Computed values

Ga2MgPd2 [P4/mbm] / r²SCAN / absorption of a small sphere in water (400 to 700 nm): 19 μm²/μm³ / absorption of a small sphere in water (700 to 1350 nm): 5.3 μm²/μm³
Cu5FeGa2 [P4/mmm] / r²SCAN / absorption of a small sphere in water (400 to 700 nm): 19 μm²/μm³ / absorption of a small sphere in water (700 to 1350 nm): 4.1 μm²/μm³
LiAcPd2Ge2 [P-3m1] / r²SCAN / absorption of a small sphere in water (400 to 700 nm): 26 μm²/μm³ / absorption of a small sphere in water (700 to 1350 nm): 7.8 μm²/μm³
PdPt2Te4 [C2/m] / r²SCAN / absorption of a small sphere in water (400 to 700 nm): 24 μm²/μm³ / absorption of a small sphere in water (700 to 1350 nm): 4.0 μm²/μm³
FeIrScZr [F-43m] / r²SCAN / absorption of a small sphere in water (400 to 700 nm): 12 μm²/μm³ / absorption of a small sphere in water (700 to 1350 nm): 5.3 μm²/μm³
Ga4IrRhSr2 [Amm2] / r²SCAN / absorption of a small sphere in water (400 to 700 nm): 28 μm²/μm³ / absorption of a small sphere in water (700 to 1350 nm): 5.7 μm²/μm³
C7Mo2Y5 [Cmmm] / r²SCAN / absorption of a small sphere in water (400 to 700 nm): 13 μm²/μm³ / absorption of a small sphere in water (700 to 1350 nm): 6.2 μm²/μm³
Ag5AuIn2 [Pbam] / r²SCAN / absorption of a small sphere in water (400 to 700 nm): 19 μm²/μm³ / absorption of a small sphere in water (700 to 1350 nm): 1.9 μm²/μm³